Computed values

1. MnCoFe5Ni [P4/mmm, No. 123]: MEAM (force field) bulk modulus B0 174 GPa
2. Fe4Co6MnPdNi4 [Fmmm, No. 69]: MACE-MPA-0 (machine-learned potential) bulk modulus B0 163 GPa
3. GaAl2P3 [Imm2, No. 44]: DFT-r2SCAN bulk modulus B0 90 GPa
4. Ta2Nb2CN3 [Cmm2, No. 35]: PET-OMAD-S (machine-learned potential) bulk modulus B0 298 GPa